First-principles data

When the (0001) surface of LaVGe3 [P63/mmc] (ending in half a plane of V over LaGe3) is calculated with r2SCAN, the γ_surf is 1.30 J/m^2.

When the ordered Ta0.2Nb0.8Mo (001) surface [P4/mmm] (Mo-terminated, with Ta beneath and, on the other side, Nb-terminated, with Mo, Nb, Mo, Nb, Mo and Nb beneath) is calculated with r2SCAN, the average surface formation energy is 3.43 J/m^2 and the isotropic part of the mean tensile surface stress is 2.1 N/m.